compound	case	method	remark	result
porous OSG (SiCOH) with CH3/Si = 2/3 (Si27C18O45H54 cell)	reaction Si-CH3 + H2 → Si-H + CH4 of one molecule with one Si-CH3 bond, bond with the minimum transition-state energy among those sampled	r²SCAN+rVV10	barely checked against measurements; the glass is a bond-switching model; probably about 0.2 eV too low, to judge by coupled cluster on molecules	barrier height from the molecule's lowest-energy configuration adjacent to the bond 2.96 eV
Si0.5Ge0.5(100)-(2×1) with one H per dimer atom	etch step (*Ge)2(*SiH)GeH + HCl(g) → (*Ge)2(*SiH)GeCl + H2(g) (HCl replacing H), surface area of 1.22 nm² per cell	HSE06-D3(BJ)//r²SCAN+rVV10	r2SCAN+rVV10 missed its lab check on barriers; one random arrangement of the alloy	forward activation barrier starting from the adsorbed reactant 1.21 eV; TS energy relative to separated reactants 0.97 eV; transition-state energy relative to the adsorbed products 1.70 eV; effective activation energy E_a,eff (largest uphill climb from any state to a later one, desorption included) 1.21 eV
H-terminated Si(111) (one H per surface Si atom)	etch step (*Si)GeHCl2 + H2O(g) → *SiH + GeHCl2(OH)(g) (H2O breaking the last Ge-Si back bond), simulation cell of 1.15 nm²	HSE06-D3(BJ)//r²SCAN+rVV10	r2SCAN+rVV10 missed its lab check on barriers	E(TS) − E(adsorbed reactants) 2.11 eV; barrier height relative to the separated reactants 1.87 eV; backward activation energy E_a,b (adsorbed products as reference) 1.64 eV
otherwise clean (2×1)-Si(001) with a lone C atom right below the active site	reaction SiH2* → SiH* + H* (decomposition of an adsorbed fragment; the group's H moves to a surface Si atom that is bonded to its site) bridging neighbouring atoms of two dimers in one row (Si and Si), A = 2.36 nm² per surface cell	HSE06-D3(BJ)//r²SCAN+rVV10	r2SCAN+rVV10 missed its lab check on barriers; a state with two lone dangling bonds may have a lower, spin-polarized form	activation energy E_a 0.66 eV; reverse activation energy 0.73 eV
hydroxylated (101) face of α-cristobalite (SiO2) bearing 4.9 Q³ silanols per nm²	etch step (*O)3SiF + HBr(g) → (*O)2SiBrF + *OH (HBr breaking the Si-O back bond), simulation cell of 1.63 nm²	RPBE//r²SCAN+rVV10	r2SCAN+rVV10 missed its lab check on barriers	E(TS) − E(adsorbed reactants) 1.48 eV; barrier height relative to the separated reactants 1.43 eV; reverse activation energy 0.00 eV
clean (110) surface of InP	reaction SiMe3(NMe2) → SiMe3* + NMe2* (dissociative adsorption), A = 1.47 nm² per surface cell	r²SCAN+rVV10	this method missed its lab check on barriers	surface reaction barrier from the adsorbed reactant, E_act 1.45 eV; transition state energy with respect to the isolated reactants 0.28 eV; reverse activation energy 0.85 eV; overall energy barrier (largest rise from any state to a later one) 1.45 eV
amorphous InGaZnO4 with 6.9 OH per nm²	reaction O-H* + O-Hf(NMe2)3* → (O)2Hf(NMe2)2* + HNMe2 (later ligand exchange; following O-H* + Hf(NMe2)4 → O-Hf(NMe2)3* + HNMe2; the grafted Hf is bonded to one O and one OH of the surface), 1.16 nm² cell	HSE06-D3(BJ)//r²SCAN+rVV10	r2SCAN+rVV10 missed its lab check on barriers; a lower path may exist; may be largely strain; one patch of a glass that a learned potential made	activation barrier from an intermediate 0.28 eV
clean (100) surface of TiN	reaction MoOF4 → MoF4* + O*, A = 1.16 nm² per cell	RPBE//r²SCAN+rVV10	r2SCAN+rVV10 missed its lab check on barriers	E_TS − E_IS, with the adsorbed state as initial state (IS) 2.05 eV; TS energy relative to separated reactants -0.76 eV